| crystal | space group | system | functional | result |
|---|---|---|---|---|
| GeSi2 | Cm | +1.5% biaxial strain in the (001) plane | DFT-PBEsol | calculated energy gap 0.19 eV |
| PtPd2NiSi4 | Pm, No. 6 | - | PET-OMat-S (machine-learned potential) | volume per atom 14.4 Å^3/atom |
| ZrSiO4 | C2/m | - | HSE06@PBE | calculated direct band gap 6.432 eV |
| ordered YNi4Ga0.5Al0.5 | Cmmm, No. 65 | biaxial ε_∥ = +0.5%, (010) plane | DFT-PBEsol | longest Al–X distance (X = first-shell neighbor) 2.436 angstrom; relative change in the (010) interplanar spacing -0.404 % |
| CrMnV2O8 | C2/m, No. 12 | biaxial ε_∥ = +0.5%, (001) plane | DFT-PBE | volume per atom 12.2 Å^3/atom |
| double perovskite Cs2AgInF6 | Fm-3m | +3% uniaxial strain along [001], other dimensions held | HSE06@PBE | calculated direct band gap 4.020 eV |
| ThTe2 | Pnma, No. 62 | - | DFT-PBEsol | lowest optical phonon frequency at Γ (imaginary shown as negative) 39.91 cm-1 |
| VTa2NbO8 | Cmmm, No. 65 | - | CHGNet 0.3.0 (machine-learned potential) | K_0 160 GPa |
| TiTaCo3Al3 | R-3m, No. 166 | - | MACE-MPA-0 (machine-learned potential) | elastic modulus C44 51.60 GPa; Poisson's ratio (Hill) 0.304; polycrystalline longitudinal sound velocity 5.473 km/s; isotropic aggregate V_S 2.904 km/s; Debye temperature derived from elastic moduli 405.2 K |
| Mg2CdCaO4 | Cm, No. 8 | - | PW91 | effective mass of electrons 0.33 m_0 |
| PbSiP2 | P3m1 | - | PET-MAD-S 1.6 (machine-learned potential) | Hill-averaged shear modulus G_H 9.17 GPa; Hill-averaged Young's modulus 23.77 GPa; elastic modulus C11 93.44 GPa; elastic modulus C12 28.56 GPa; elastic modulus C13 2.03 GPa; elastic modulus C33 10.66 GPa |
| Pb6ZnSe7 | R-3m, No. 166 | under uniaxial strain of +1.2% in the [0001] direction | PET-OMAD-S (machine-learned potential) | volume per atom 26.8 Å^3/atom |